MgPb$_{4}$Se$_{5}$ (space group C2/m, no. 12) by MACE-MPA-0 (machine-learned potential) (remark: without LO-TO splitting) → highest Γ-point phonon frequency 176 cm^-1
Hf$_{4}$TiN$_{4}$ (space group I4/m, no. 87) by PET-MAD-S 1.6 (machine-learned potential) (remark: without LO-TO splitting) → highest Γ-point phonon frequency 568 cm^-1
CrSbSe (space group P2$_{1}$3, no. 198) by PET-OMat-S (machine-learned potential) (remark: without LO-TO splitting) → highest Γ-point phonon frequency 231 cm^-1
Cu$_{2}$SiS$_{2}$Se (space group Imm2, no. 44) by PET-MAD-S 1.6 (machine-learned potential) (remark: without LO-TO splitting) → highest Γ-point phonon frequency 523 cm^-1
MnFe$_{2}$Ni (space group R$\bar{3}$m, no. 166) by r²SCAN (remark: doubtful; without LO-TO splitting) → highest Γ-point phonon frequency 282 cm^-1
HfTa$_{2}$NbC$_{4}$ (space group R3m, no. 160) by PBEsol (remark: without LO-TO splitting) → highest Γ-point phonon frequency 694 cm^-1
Sc3GeTe2 (space group C2/c) by PET-OMat-S (machine-learned potential) (remark: without LO-TO splitting) → highest Γ-point phonon frequency 226 cm^-1
BaLa$_{4}$ (space group I4/mmm, no. 139) by PET-OMat-S (machine-learned potential) (remark: without LO-TO splitting) → highest Γ-point phonon frequency 92 cm^-1
ZrTa$_{5}$Ru$_{6}$ (space group P2/m, no. 10) by PET-MAD-S 1.6 (machine-learned potential) (remark: without LO-TO splitting) → highest Γ-point phonon frequency 240 cm^-1
Mg$_{4}$ZnIn$_{5}$ (space group P$\bar{1}$, no. 2) by PET-OMat-S (machine-learned potential) (remark: without LO-TO splitting) → highest Γ-point phonon frequency 199 cm^-1
Sc$_{2}$HfCu (space group P4/mmm, no. 123) by PET-OMAD-S (machine-learned potential) (remark: without LO-TO splitting) → highest Γ-point phonon frequency 195 cm^-1
Ta$_{2}$Co$_{3}$Sn (space group P6$_{3}$/mmc, no. 194) by PET-OMat-S (machine-learned potential) (remark: without LO-TO splitting) → highest Γ-point phonon frequency 354 cm^-1
Zr5AgIn4 (space group P4/mmm) by MACE-MPA-0 (machine-learned potential) (remark: without LO-TO splitting) → highest Γ-point phonon frequency 164 cm^-1
La$_{6}$BiSe$_{5}$ (space group C2/m, no. 12) by PBEsol (remark: without LO-TO splitting) → highest Γ-point phonon frequency 192 cm^-1
La$_{5}$Ag$_{4}$ (space group C2/m, no. 12) by PBEsol (remark: without LO-TO splitting) → highest Γ-point phonon frequency 140 cm^-1
Nb$_{2}$Fe (space group I4/mcm, no. 140) by MEAM (force field) (remark: without LO-TO splitting) → highest Γ-point phonon frequency 249 cm^-1
Ca2SnTe3 (space group P-3m1) by PBEsol (remark: without LO-TO splitting) → highest Γ-point phonon frequency 214 cm^-1
MgCdHg$_{2}$Te$_{4}$ (space group R3m, no. 160) by PBEsol (remark: without LO-TO splitting) → highest Γ-point phonon frequency 254 cm^-1
Pd8Cu (space group I4/mmm) by EAM (force field) (remark: without LO-TO splitting) → highest Γ-point phonon frequency 192 cm^-1
Mo2AlC (space group R3m) by MACE-MPA-0 (machine-learned potential) (remark: without LO-TO splitting) → highest Γ-point phonon frequency 396 cm^-1
SrIn8 (space group I4/mmm) by PBEsol (remark: without LO-TO splitting) → highest Γ-point phonon frequency 124 cm^-1
Ru$_{5}$PdGa$_{6}$ (space group Immm, no. 71) by PBEsol (remark: without LO-TO splitting) → highest Γ-point phonon frequency 248 cm^-1
Cd$_{5}$S$_{4}$Se (space group I$\bar{4}$, no. 82) by Stillinger-Weber (force field) (remark: without LO-TO splitting) → highest Γ-point phonon frequency 376 cm^-1
Fe$_{2}$Pt$_{4}$Pd$_{3}$ (space group C2/m, no. 12) by EAM (force field) (remark: without LO-TO splitting) → highest Γ-point phonon frequency 213 cm^-1